SrPbIn2Ge8N14 (space group P3) was studied in a fit to the RPA's screening (on r2SCAN's bands), where its inverse range of the screening equals 1.39 Å⁻¹.

Within a fit to the RPA's screening (on r2SCAN's bands), HgZn2Si3As6 (space group Pna21) is found to have an inverse range of the screening of 1.21 Å⁻¹.